Computed values

SevenNet-0 (machine-learned potential) predicts that Sc6Zn2CO (Fm-3m) has a bulk modulus B0 of 96 GPa.
HISS+SOC predicts that F₆MgTl₂Zn (Fm3̄m) has a bulk modulus B0 of 80 GPa.
DFT-HSE06 gives AuI₂K₃ (I4/mmm) a bulk modulus B0 of 11 GPa.
MACE-MPA-0 (machine-learned potential) gives CoI₆Na₂Sn (R3) a bulk modulus B0 of 18 GPa.
PET-OMat-S (machine-learned potential) predicts that Co₆Sc₃TiZr₂ (Cmmm) has a bulk modulus B0 of 121 GPa.
PET-OMat-S (machine-learned potential) predicts that IrTiV₂ (P4₂/mmc) has a bulk modulus B0 of 212 GPa.
PET-OMat-S (machine-learned potential) gives LiPtVZn (F4̄3m) a bulk modulus B0 of 155 GPa.
DFT-PBEsol gives O₈PbSiSn₂ (Cmmm) a bulk modulus B0 of 193 GPa.
DFT (LDA) gives Ag₂CuRbSeTe (Cm) a bulk modulus B0 of 20 GPa.
DFT-PBEsol predicts that Al₃GeNi₄ (Im3̄m) has a bulk modulus B0 of 176 GPa.
MACE-MPA-0 (machine-learned potential) gives CuScTe₂ (P4̄2₁m) a bulk modulus B0 of 46 GPa.
DFT-r2SCAN predicts that CrN₂W (Pmm2) has a bulk modulus B0 of 376 GPa.